First-principles data

GGA-PBEsol run on Cr3Se4 [P-1, #2], (001) plane strained biaxially by +3% finished: density of states within about 0.4 eV of the Fermi energy = 0.489 states/eV per atom, highest spin moment of any atom = 2.730 μB, strain energy = 10.01 meV/atom, half-trace of the in-plane stress tensor (compression negative) = 2.928 GPa; vs experimental value: unstrained Cr3Se4 (C2/m): ordered moment = 3 μB (for Cr, 4.2 K, Cr II site)
sX-LDA run on Zr4S2Se5Te [P3m1, #156], +1.5% (0001) biaxial strain, out-of-plane dimension fixed (remark: doubtful) finished: density of states within about 0.4 eV of the Fermi energy = 0.179 states/eV per atom
r²SCAN run on SrCaMg2Cu4 [P4/mmm], +2% uniaxial strain along [100] finished: density of states within about 0.4 eV of the Fermi energy = 0.413 states/eV per atom, strain energy = 0.830 meV/atom, stress along the uniaxial loading direction (positive for tension) = 0.811 GPa
GGA-PBEsol run on Mn2Co3Pt4Ni3 [P2/m, #10], (001) plane strained biaxially by +4.5% finished: density of states within about 0.4 eV of the Fermi energy = 1.332 states/eV per atom, spin polarisation near the Fermi level = -26.22 %, highest spin moment of any atom = 3.304 μB, strain energy = 26.70 meV/atom, half-trace of the in-plane stress tensor (compression negative) = 5.780 GPa
rev-vdW-DF2 run on VSn2PtTe8 [P-3m1, #164] finished: density of states within about 0.4 eV of the Fermi energy = 0.655 states/eV per atom, spin polarisation near the Fermi level = 30.52 %, highest spin moment of any atom = 1.754 μB
HSE run on Mn2CuAl5 [Amm2, #38] finished: density of states within about 0.4 eV of the Fermi energy = 0.283 states/eV per atom, spin polarisation near the Fermi level = -13.23 %, highest spin moment of any atom = 3.421 μB
SOGGA run on MgTi2O4 [Fd-3m, #227] finished: density of states within about 0.4 eV of the Fermi energy = 0.565 states/eV per atom
HSE run on Ga2Sn4BiAs [Aem2, #39], (001) plane strained biaxially by +3.6% finished: density of states within about 0.4 eV of the Fermi energy = 0.100 states/eV per atom, strain energy = 16.55 meV/atom, half-trace of the in-plane stress tensor (compression negative) = 2.219 GPa
r²SCAN run on AlGaSnBi2 [I-4m2, #119] finished: density of states within about 0.4 eV of the Fermi energy = 0.468 states/eV per atom
r²SCAN run on Ir4CuAuZn6 [C2/m, #12], Immm ordered phase finished: density of states within about 0.4 eV of the Fermi energy = 0.237 states/eV per atom, energy relative to the C2/m ordering = -2.995 meV/atom
mTASK run on SrFeCr2O8 [P-3m1, #164], uniaxial strain ∥ [11-20]: +2%, transverse dimensions constant finished: density of states within about 0.4 eV of the Fermi energy = 0.268 states/eV per atom, spin polarisation near the Fermi level = -99.96 %, highest spin moment of any atom = 4.130 μB
r²SCAN run on La3Sc3P2As3Sb [Cm, #8] finished: density of states within about 0.4 eV of the Fermi energy = 0.138 states/eV per atom